formula & space group & functional & result \\
\hline
ZrCuAuAl & P-6m2 & DFT-r2SCAN & density of states at the Fermi energy 0.50 per eV per atom \\
Au2Zn4Sn & P4_2/mnm & DFT-r2SCAN & n(Sn 5p) per atom summed over filled states 2.9; centre of gravity of the occupied Sn 5p states with respect to the Fermi energy -3.26 eV \\
FeBPO4(OH)2 & P3221 & r2SCAN+U & n(Fe 3d) per atom summed over filled states 6.2; occupied Fe 3d band center relative to the valence band maximum -3.32 eV; n(H 1s) per atom summed over filled states 0.3; occupied H 1s band center relative to the valence band maximum -8.61 eV; n(B 2p) per atom summed over filled states 1.1; occupied B 2p band center relative to the valence band maximum -8.33 eV \\
K3Fe5F15 & Pbam & r2SCAN+U & dNN(Fe–F) 1.92 Å; dNN(K–F) 2.71 Å \\